DFT results

Crystal; Space group; Case; Theory; Remark; Result
Ge2 Hf2 Ni1; C2/m, monoclinic; (001)-oriented surface, film thickness 8.5 Å; DFT-HSE06; -; calculated band gap 0.00 eV
Mg2 Pt1 Sn1; P6_3/mmc, hexagonal; (0001)-oriented surface, film thickness 16.9 Å; DFT-PBEsol; doubtful; average DOS within approximately ±0.2 eV of the Fermi level 0.300 states/eV per atom
CrMnSe4; P2/m; sheet, 1 layer; r²SCAN+rVV10; -; enthalpy of formation -0.61 eV per atom
Al1 C2 Cr1 Ti4; P-6m2, hexagonal; -; DFT-r2SCAN; -; V/N 13.7 Å³ per atom
Mg2Si; Pnma; (001) surface, 4.0 Å film; DFT-HSE06; -; conduction band minimum below the vacuum level 2.84 eV
C4 Mo2 Nb1 Ti1; P-1, triclinic; neutral Nb-on-Mo antisite (Nb_Mo), periodic cell with 32 atoms; r²SCAN+D3(BJ)-ATM; -; average DOS within approximately ±0.4 eV of the Fermi level 0.299 states/eV per atom
Ruddlesden-Popper Ba2ZrO4; -; H at the O position (H_O) (next to 2 Zr), 1-in-20 replacement; r²SCAN+D3(BJ)-ATM; -; substitution energy 6.02 eV
ordered Cs2.5K0.5Bi; P-6m2, hexagonal; -; DFT-r2SCAN; -; "lattice constant a 6.575 Å; c-axis length 12.05 Å"
Ba1 Cu1 P1 S4; I-4, tetragonal; (100)-oriented surface, film thickness 16.9 Å; SCAN+rVV10; doubtful: it includes the strain energy of another functional's geometry; surface energy σ 0.25 J/m²
Na3VF6; P21/c; Hg substituting for Na (7-fold site), 16.7% Hg; DFT-PBEsol; -; "total magnetic moment per cell 3 Bohr magnetons; largest atomic spin magnetic moment 1.240 Bohr magnetons"
Al2 Ca1 Pd4 Y1; P-6m2, hexagonal; La at the Y position (La_Y), 1-in-4 replacement; DFT-r2SCAN; -; "lattice constant a 4.339 Å; c-axis length 9.491 Å; average distance from the dopant site to its 8 nearest neighbors 3.027 Å; volume change per atom 1.312 %"
Cl2 Sb5 Se18 Y25; C2, monoclinic; two solute atoms near each other; PET-MAD-S 1.6 (machine-learned potential); -; pair interaction energy (negative = attractive) -0.150 eV